DFT results

Al3Ga3P2As4 in P3m1, neutral P vacancy (next to 1 Al and 3 Ga), 36-atom cell | DFT-PBEsol (remark: doubtful: the moment doesn't fit the electron count, so bands are partly filled on this k-mesh) | cell spin magnetic moment: 0.502 μ_B | largest local magnetic moment (spin contribution): 0.051 μ_B
rutile MnF2, Cu-for-Mn substitution, 1 in 8 | DFT-PBE | cell spin magnetic moment: 4 μ_B | largest local magnetic moment (spin contribution): 4.566 μ_B
Hg6Se5Te in P3m1, neutral Hg vacancy (site 3 of 6), 36-atom cell | DFT-r2SCAN (remark: doubtful) | cell spin magnetic moment: 0.219 μ_B | largest local magnetic moment (spin contribution): 0.023 μ_B
SnGeSiN4 in Pm, Ga-for-Sn substitution (site 1 of 2), 1 in 4 | mBJ | cell spin magnetic moment: 1 μ_B | largest local magnetic moment (spin contribution): 0.258 μ_B
Cd2CaP2 in P-3m1, Al-for-Cd substitution, 1 in 12 | DFT-PBEsol (remark: doubtful) | cell spin magnetic moment: 0.427 μ_B | largest local magnetic moment (spin contribution): 0.016 μ_B
Ga4Te3S in P1, Fe-for-Ga substitution (site 4 of 4), 1 in 16 | rVV10 (remark: doubtful: the moment doesn't fit the electron count, so bands are partly filled on this k-mesh) | cell spin magnetic moment: 3.997 μ_B | largest local magnetic moment (spin contribution): 2.998 μ_B
Zn5HgSeTe5 in P3m1, Li-for-Zn substitution (site 2 of 5), 1 in 15 | DFT-PBEsol (remark: doubtful) | cell spin magnetic moment: 0.285 μ_B | largest local magnetic moment (spin contribution): 0.033 μ_B
matteuccite (NaH3SO5), N-for-O substitution (site 5 of 5), 5% N | WC | cell spin magnetic moment: 1 μ_B | largest local magnetic moment (spin contribution): 0.827 μ_B
Al2CS in R3m, P-for-C substitution, 1 in 16 | DFT-PBEsol (remark: doubtful) | cell spin magnetic moment: 0.249 μ_B | largest local magnetic moment (spin contribution): 0.001 μ_B
MgAl2O4 spinel in Fd-3m, neutral Mg vacancy, 28-atom cell | DFT-r2SCAN | cell spin magnetic moment: 2 μ_B | largest local magnetic moment (spin contribution): 0.423 μ_B
GaAl3N4 in P-43m, Si substituting for N, 1 in 16 | DFT-PBEsol | cell spin magnetic moment: 1 μ_B | largest local magnetic moment (spin contribution): 0.195 μ_B
delafossite AgCrO2 in R-3m, Zn substituting for Ag, 1 in 7 | LDA+U (remark: not the ground state) | cell spin magnetic moment: 20 μ_B | largest local magnetic moment (spin contribution): 2.908 μ_B
wurtzite BeO in P6_3mc, neutral Be vacancy, under +2.4% of biaxial strain in the (0001) plane, 36-atom cell | DFT-r2SCAN | cell spin magnetic moment: 2 μ_B | largest local magnetic moment (spin contribution): 0.369 μ_B
γ-Ge3N4 in Fd-3m, In-for-Ge substitution (4-fold site), 1 in 12 | DFT (LDA) (remark: doubtful: the moment doesn't fit the electron count, so bands are partly filled on this k-mesh) | cell spin magnetic moment: 0.768 μ_B | largest local magnetic moment (spin contribution): 0.107 μ_B
Al3NO3 in R-3m, neutral Al vacancy (next to 1 N and 3 O), 28-atom cell | RPBE (remark: doubtful: the moment doesn't fit the electron count, so bands are partly filled on this k-mesh) | cell spin magnetic moment: 0.622 μ_B | largest local magnetic moment (spin contribution): 0.636 μ_B
ScInAl2N4 in P2/m, neutral Sc vacancy, 32-atom cell | DFT-PBE (remark: doubtful) | cell spin magnetic moment: 1.016 μ_B
Y4AsO4Cl in P2/m, neutral Y vacancy (site 2 of 2), 30-atom cell | DFT-PBE | cell spin magnetic moment: 1 μ_B | largest local magnetic moment (spin contribution): 0.183 μ_B
orthorhombic HfSrO3 in Pnma, Ta-for-Hf substitution, 12.5% Ta | DFT-PBEsol (remark: doubtful) | cell spin magnetic moment: 0.254 μ_B | largest local magnetic moment (spin contribution): 0.054 μ_B
β-NaS, neutral S-on-Na antisite defect (site 2 of 2), 32-atom cell | PBE+D3(BJ) | cell spin magnetic moment: 0.998 μ_B | largest local magnetic moment (spin contribution): 0.187 μ_B
Mg3ZnO4 in Pmm2, Li substituting for Zn, under +0.75% of biaxial strain in the (010) plane ({0001} on the underlying hexagonal axes), 1 in 4 | DFT-r2SCAN (remark: doubtful) | cell spin magnetic moment: 0.481 μ_B | largest local magnetic moment (spin contribution): 0.089 μ_B
MnRbSb in P4/nmm, Zn-for-Mn substitution, under -1.5% of biaxial strain in the (001) plane (on the ordered crystal's own axes), 1 in 8 | BLYP | cell spin magnetic moment: 5 μ_B | largest local magnetic moment (spin contribution): 3.872 μ_B
GaInP2 in Pmn2_1, neutral Ga-on-P antisite defect (next to 3 Ga and 1 In), under -2.25% of biaxial strain in the (001) plane, 32-atom cell | DFT (LDA) | cell spin magnetic moment: 0.000 μ_B | largest local magnetic moment (spin contribution): 0.000 μ_B
Sb2Ge3O9, Al-for-Ge substitution in a sheet, 1 in 6 | DFT-PBEsol | cell spin magnetic moment: 1 μ_B | largest local magnetic moment (spin contribution): 0.187 μ_B
BiAgCs2Cl6 double perovskite in Fm-3m, Ti-for-Bi substitution, 1 in 4 | DFT-r2SCAN | cell spin magnetic moment: 1 μ_B | largest local magnetic moment (spin contribution): 0.933 μ_B